First-principles data

Q: What does DFT (r2SCAN) give for La5CO4 in Immm?
A: The mass density is 7.16 g/cm³, the decomposition energy ΔEd (compound minus competing phases) is 25 meV atom⁻¹, the E_coh is 6.38 eV/atom and the Fermi-level density of states is 0.34 per eV per atom.

Task: estimate the DFT (r2SCAN) result for AgGa3As2Se2 in P-4m2.
Answer: mass density 5.44 g/cm³, decomposition energy ΔEd (compound minus competing phases) 16 meV atom⁻¹ and E_coh 3.25 eV/atom

Task: estimate the DFT (r2SCAN) result for Sm2TcAl3 in P63/mmc.
Answer: mass density 6.57 g/cm³, decomposition energy ΔEd (compound minus competing phases) -22 meV atom⁻¹ and Fermi-level density of states 0.43 per eV per atom

Task: estimate the DFT (r2SCAN) result for Y5In2O2 in Imma.
Answer: mass density 5.50 g/cm³, decomposition energy ΔEd (compound minus competing phases) 81 meV atom⁻¹, E_coh 5.14 eV/atom and Fermi-level density of states 0.44 per eV per atom

Q: What does DFT (r2SCAN) give for HfIrSn in P-62m?
A: The mass density is 14.28 g/cm³, the decomposition energy ΔEd (compound minus competing phases) is 43 meV atom⁻¹, the E_coh is 6.33 eV/atom and the Fermi-level density of states is 0.17 per eV per atom.

Task: estimate the DFT (r2SCAN) result for Sr2Ti3O8 in Pmmn.
Answer: mass density 4.79 g/cm³, decomposition energy ΔEd (compound minus competing phases) 25 meV atom⁻¹ and E_coh 6.50 eV/atom

Task: estimate the r2SCAN+rVV10 result for K3Cu3Nb2Se8 in C2/c.
Answer: mass density 4.36 g/cm³, decomposition energy ΔEd (compound minus competing phases) -2 meV atom⁻¹ and E_coh 4.11 eV/atom

Q: What does DFT (r2SCAN) give for MgIn2Te4 in I-4?
A: The mass density is 5.01 g/cm³, the decomposition energy ΔEd (compound minus competing phases) is -11 meV atom⁻¹ and the E_coh is 2.87 eV/atom.
In experiments on MgIn2Te4 (β-Cu2HgI4 type, I-42m), the density is 5.39 g/cm³.

Task: estimate the r2SCAN+U result for MgCrO4 (magnesium chromate(VI)) in Cmcm.
Answer: mass density 3.22 g/cm³ and decomposition energy ΔEd (compound minus competing phases) -82 meV atom⁻¹

Task: estimate the r2SCAN+rVV10 result for CdSn2As2 in R-3m.
Answer: mass density 6.63 g/cm³, decomposition energy ΔEd (compound minus competing phases) 178 meV atom⁻¹, E_coh 2.84 eV/atom and Fermi-level density of states 0.26 per eV per atom

Q: What does DFT (r2SCAN) give for PbBi2Nb2O9 (lead bismuth niobate) in I4/mmm?
A: The mass density is 8.38 g/cm³, the decomposition energy ΔEd (compound minus competing phases) is 29 meV atom⁻¹ and the E_coh is 5.40 eV/atom.

Task: estimate the r2SCAN+U result for Li4Mn3O8 in C2/m.
Answer: mass density 4.01 g/cm³ and decomposition energy ΔEd (compound minus competing phases) 56 meV atom⁻¹